According to RPBE ΔSCF on r²SCAN+rVV10 geometries, a surface Co atom (bonded to 9 Co, and to Cl of the adsorbate; level with the adsorbate-free surface's top heavy atom; one of 3 alike) beside the adsorbed product of the step SiCl4 → SiCl3* + Cl* on bare Co(0001) (coverage 1.19 per nm²) (remark: its lab check passed, but had no case like this; its calibration, in a metal, may not carry over; the product may have lower forms; about the mean of a spin-split line) has a core-level Co 2p3/2 binding energy (from the Fermi level, calibrated to one measured line) of 778.06 eV.